Calculated properties

Formula & Symmetry & Method & Valence-band spin-splitting energy [meV] & Linear-in-k valence-band spin-splitting parameter [eV Å] & Conduction-band spin splitting [meV] & Conduction-band spin-splitting coefficient α [eV Å] \\
\hline
Cs2BaCu2H6 & C2/m & r2SCAN with spin–orbit coupling & 0.00 & 0.00 & 0.00 & 0.00 \\
Zn$_2$CsHP$_2$O$_8$ & Cmce & r2SCAN with spin–orbit coupling & 0.00 & 0.00 & 0.00 & 0.00 \\
BaNbO$_6$As & P2$_1$/c & r2SCAN with spin–orbit coupling & 0.00 & 0.00 & 0.00 & 0.00 \\
PdCa$_4$O$_6$ & R$\bar{3}$c & r2SCAN with spin–orbit coupling & 0.00 & 0.00 & 0.00 & 0.00 \\
HgAg$_2$GeTe$_2$Se$_2$ & C2 & r2SCAN with spin–orbit coupling & 130 & 3.1 & 110 & 2.6 \\
Ga$_2$InNaBr$_8$ & P$\bar{3}$ & r2SCAN with spin–orbit coupling & 0.00 & 0.00 & 0.00 & 0.00 \\
Fr$_5$BrF$_4$ & C2/m & r2SCAN with spin–orbit coupling & 0.00 & 0.00 & 0.00 & 0.00 \\
C$_{11}$H$_{16}$N$_4$O$_2$S & P$\bar{1}$ & r2SCAN with spin–orbit coupling & 0.00 & 0.00 & 0.00 & 0.00 \\